formula & symmetry & method & result \\
\hline
TlAuS2 & Pmmm, orthorhombic & HSEsol & calculated bandgap energy 0.00 eV \\
ThICl3 & I212121, orthorhombic & HSE06 & calculated bandgap energy 3.88 eV \\
Fr3AlCl6 & P21/c, monoclinic & r²SCAN+rVV10 & cell volume per atom 34.3 Å3/atom \\
V3O7 (trivanadium heptaoxide) & P21/m, monoclinic & r²SCAN+rVV10 & bulk modulus B_0 54 GPa \\
CsLaCo2O6 & Fm-3m, cubic & r²SCAN & largest local moment 2.26 μ_B; net magnetization 0.63 T; modulus of the electron spin polarization P(E_F) 61 %; lowest energy among non-FM spin configurations, referenced to FM 41 meV per magnetic atom \\
YZn3N3 & R-3m & HSE06 & magnetic moment per atom 0.00 μB per atom \\
Na2Sc2As2O & I4/mmm, tetragonal & r²SCAN+rVV10 & formation enthalpy -1.72 eV atom⁻¹ \\
KAcMo2O8 & P-3m1 & HSE06 & calculated bandgap energy 6.09 eV \\
MnTi3O6 & C2/c & r²SCAN+U & calculated bandgap energy 0.92 eV \\
KFeTe2 & I-4m2, tetragonal & r²SCAN+rVV10 & density 4.65 g/cm3; atomisation energy per atom 3.25 eV atom⁻¹ \\
NaCuHfS3 & Cmcm, orthorhombic & HSEsol & magnetic moment per atom 0.00 μB per atom \\
BaAgTeF & P4/nmm & r²SCANh & cell volume per atom 25.0 Å3/atom \\